Crystal; Case; Theory; Remark; Common logarithm of the fraction of sites occupied by the intact molecule at equilibrium at 250 °C, disregarding reactions
SiOCH, modeled as methylated amorphous SiO2 with 2.8 Si-CH3 and 1.4 OH per nm²; B2H6 adsorbed, in-plane cell area 1.45 nm², pressure of the gas 10 Pa; transition-state theory on rev-vdW-DF2//r²SCAN+rVV10; "not checked against measurements; one patch of a glass that a learned potential made; the slab may have a lower form"; -7.3
amorphous Al2O3 with 7.2 OH per nm²; "Mo(CO)6 adsorbed on a full inhibitor layer of butylphosphonic acid (bound by BuPO3H2 + OH* → PC4H10O3* + H2O; 5.4 per nm²), less one molecule per cell,, 1.11 nm² cell, gas at 10 Pa"; transition-state theory on HSE06-D3(BJ)//r²SCAN+rVV10; "not checked against measurements; one patch of a glass that a learned potential made; the reference layer relaxed to a lower form; the slab has a lower form; with estimated vibrations"; -7.4
amorphous Si3N4 with 4.3 NH2 and 4.3 NH per nm²; "RuO4 adsorbed on a full inhibitor layer of CF3COOH (bound by CF3COOH + NH2* → C2O2F3* + NH3; 3.4 per nm²), less one molecule per cell,, 1.16 nm² cell, gas at 10 Pa"; transition-state theory on r²SCAN+rVV10; "not checked against measurements; one patch of a glass that a learned potential made; the slab has a lower form; with estimated vibrations"; -6.3
clean tungsten (110) surface; "(cyclopentadienyl)tris(dimethylamido)hafnium adsorbed on a full inhibitor layer of 3-hexyne (bound by hexyne → C6H9* + ½ H2; 3.4 per nm²), in-plane cell area 1.48 nm², pressure of the gas 10 Pa"; transition-state theory on optB88-vdW//r²SCAN+rVV10; "not checked against measurements; with estimated vibrations"; -6.5
amorphous HfO2 with 6.7×10¹⁴ OH/cm²; "(cyclopentadienyl)tris(dimethylamido)hafnium adsorbed on a full inhibitor layer of benzenethiol (bound by PhSH + OH* → C6H5S* + H2O; 4.2 per nm²), in-plane cell area 1.19 nm², pressure of the gas 10 Pa"; transition-state theory on optB88-vdW//r²SCAN+rVV10; "not checked against measurements; one patch of a glass that a learned potential made; with estimated vibrations"; -5.9
clean ruthenium (0001) surface; "tetrakis(ethylmethylamido)hafnium adsorbed on a full inhibitor layer of acetylacetone (enol) (bound by Hacac → C5H7O2* + ½ H2; 2.5 per nm²), in-plane cell area 1.57 nm², pressure of the gas 10 Pa"; transition-state theory on optB88-vdW//r²SCAN+rVV10; "not checked against measurements; with estimated vibrations"; -3.8
clean molybdenum (110) surface; "Mo(CO)6 adsorbed on a full inhibitor layer of trimethoxy(phenyl)silane (bound by SiPh(OMe)3 → SiC9H13O3* + ½ H2; 1.3 per nm²), in-plane cell area 1.54 nm², pressure of the gas 10 Pa"; transition-state theory on rev-vdW-DF2//r²SCAN+rVV10; "not checked against measurements; with estimated vibrations"; -9.6
clean TiN(100) surface; tricarbonyl(cycloheptatriene)molybdenum adsorbed, in-plane cell area 1.16 nm², pressure of the gas 10 Pa; transition-state theory on r²SCAN+rVV10; "not checked against measurements; the adsorbed molecule has a nearly broken bond"; 0.0
clean copper (111) surface; "dichlorobis(cyclopentadienyl)hafnium adsorbed on a full inhibitor layer of butanethiol (bound by BuSH → C4H9S* + ½ H2; 6.1 per nm²), less one molecule per cell,, in-plane cell area 1.48 nm², pressure of the gas 10 Pa"; transition-state theory on optB88-vdW//r²SCAN+rVV10; "not checked against measurements; with estimated vibrations"; -6.6
bare C54-TiSi2(001); bis(cyclopentadienyl)dimethylhafnium adsorbed, 1.57 nm² cell, gas at 10 Pa; transition-state theory on rev-vdW-DF2//r²SCAN+rVV10; "not checked against measurements; a lower, reacted state exists; the slab has a lower form"; -1.5
Si(100)-(2×1), with one H on each dimer atom; (cyclopentadienyl)tris(dimethylamido)hafnium adsorbed, 1.18 nm² cell, gas at 10 Pa; transition-state theory on rev-vdW-DF2//r²SCAN+rVV10; not checked against measurements; -9.8
hydroxylated m-ZrO2(-111), bridging OH coverage 4.5 nm⁻²; "tetrakis(dimethylamido)hafnium adsorbed on a full inhibitor layer of butanal (bound by butanal + H* → C4H9O*; 3.0 per nm²), less one molecule per cell,, in-plane cell area 1.33 nm², pressure of the gas 10 Pa"; transition-state theory on rev-vdW-DF2//r²SCAN+rVV10; "not checked against measurements; with estimated vibrations"; -7.4